Calculated properties

- BeCd2ZnSe4 [R3m, no. 160]: PBEsol effective mass of electrons 0.09 mₑ
- CaSn2S3 [P-3m1, no. 164]: r2SCAN+SOC effective mass of electrons 0.23 mₑ
- NaGaH4 [F-43m]: HISS (remark: doubtful) effective mass of electrons 0.50 mₑ
- AgHg2InSe3S [Cm, no. 8]: HISS+SOC effective mass of electrons 0.08 mₑ
- K2OsO2Br2Cl2 [Fmmm]: MS0 (remark: doubtful) effective mass of electrons 5.98 mₑ
- ZnHfO3 [R3c, no. 161]: HLE16 (remark: doubtful) effective mass of electrons 1.84 mₑ
- LaNbS4 [I41/a, no. 88]: r2SCAN+D3(BJ) (remark: doubtful) effective mass of electrons 1.81 mₑ
- LaAuS2 [R-3m, no. 166]: r2SCAN effective mass of electrons 0.78 mₑ
- KRbTe [F-43m, no. 216]: LMBJ effective mass of electrons 0.42 mₑ
- MgCu2SiSeTe3 [Cm, no. 8]: PBEsol effective mass of electrons 0.10 mₑ
- GaB2N2P [I-4m2]: PBEsol (remark: doubtful) effective mass of electrons 0.40 mₑ
- LaZrBiO6 [P312, no. 149]: r2SCAN+D3(BJ)-ATM effective mass of electrons 0.63 mₑ